Simulation summary

When CaAgAl$_4$ [Cmcm, orthorhombic] is calculated with r2SCAN, the energy width ΔE of the hyperbolic window is 0.00 eV and the mean ε2 over 800–2500 nm (interband only, no Drude term) is 48.
We ran r2SCAN on La4IrGa3 [Pmm2] and found that its energy width ΔE of the hyperbolic window is 0.00 eV and its mean ε2 over 800–2500 nm (interband only, no Drude term) is 39.
When ordered CaMg$_{1.5}$Zn$_{0.5}$ [R$\bar{3}$m, rhombohedral] is calculated with r2SCAN, the energy width ΔE of the hyperbolic window is 0.00 eV and the mean ε2 over 800–2500 nm (interband only, no Drude term) is 35.
When MgPdSn2 [Cmcm] is calculated with r2SCAN, the energy width ΔE of the hyperbolic window is 0.00 eV and the mean ε2 over 800–2500 nm (interband only, no Drude term) is 49.